First-principles data

r2SCAN+rVV10 run on salesite basic copper iodate finished: total magnetic moment per atom = 0.00 μB per atom
HSE06 run on orthoferrite ytterbium ferrite (Pnma) finished: calculated lowest direct bandgap = 3.66 eV [expt.: optical gap 2.1 eV (orthorhombic)]
r2SCAN run on CaPtIn₂ (Cmcm) finished: minimum platinum–indium bond distance d_min = 2.77 Å, minimum calcium–platinum bond distance d_min = 2.97 Å
r2SCAN run on Pb₂HfTiO₆ (I4mm) finished: minimum titanium–oxygen bond distance d_min = 1.82 Å, minimum hafnium–oxygen bond distance d_min = 1.94 Å, minimum lead–oxygen bond distance d_min = 2.55 Å
r2SCAN+U run on Ba₃Np₂VO₉ (Cc) finished: minimum vanadium–oxygen bond distance d_min = 1.98 Å, minimum neptunium–oxygen bond distance d_min = 2.10 Å, minimum barium–oxygen bond distance d_min = 2.78 Å
HSE06 run on BaBi₂F₁₂ (P1) finished: calculated lowest direct bandgap = 4.68 eV, calculated E_gap with SO coupling = 4.66 eV, calculated minimum direct band gap with spin-orbit coupling = 4.72 eV
r2SCAN+rVV10 run on Sr₄P (Fdd2) finished: product of resistivity and electron mean free path along the least favourable axis = 654 ×10⁻¹⁶ Ω m², current spin polarization = -57 %
r2SCAN+rVV10 run on CuSn₂Sb₃ (Cc) finished: volume per atom = 31.2 A^3/atom
r2SCAN+U shifted to the HSE06 gap run on Mg₄FeO₅ (P1̄) finished: optical absorption edge at 1 μm⁻¹ (direct transitions only) = 3.87 eV, calculated absorption threshold measured from the band-gap energy = 0.44 eV, optical absorption edge at 10 μm⁻¹ (direct transitions only) = 3.92 eV, α at 589 nm (direct transitions only) = 0.00 per μm, maximum theoretical PV efficiency for a 0.5-micrometer-thick absorber (direct absorption only) = 0.2 %
r2SCAN run on Ag2ZrS3 (Cc) finished: electron effective mass for density of states calculations = 3.0 m_0, conduction-band effective DOS at 300 K = 1.3e+20 cm⁻³, energy separation between the two lowest conduction bands = 0.00 eV, effective mass (holes) = 1.0 m_0, density of states effective mass of holes = 1.3 m_0, effective valence band density of states (300 K) = 3.9e+19 cm⁻³
r2SCAN run on Hf₈C₂O (C2/m) finished: average Bader volume of Hf = 18.9 Å^3, average Bader volume of C = 14.3 Å^3, average Bader volume of O = 10.1 Å^3
r2SCAN run on CsBaHg₄ (P6/mmm) finished: total DOS at the Fermi energy calculated with SOC = 0.52 per eV per atom